Simulation summary

A complex of Cu at an interstitial site and a C substitutional on O in monoclinic HfO₂ was studied in PBE0 (remark: a level of C_O–Cu_i may be missing), where its binding energy Eb (C(O)⁻¹ + Cuᵢ⁺¹ → (C(O)-Cuᵢ)⁰, positive if bound) equals 1.72 eV and its binding energy Eb (C(O)⁻² + Cuᵢ⁺¹ → (C(O)-Cuᵢ)⁻¹, positive if bound) equals 1.81 eV.